First-principles data

At the r2SCAN+rVV10 level, nickel replacing chromium in CrH5Rb2 (P4/mmm, no. 123) (sublattice concentration 1/4) (remark: not the ground state) shows a calculated largest energy gap near the Fermi level of 1.261 eV and a calculated HOMO-LUMO energy gap ΔEHL of 1.261 eV.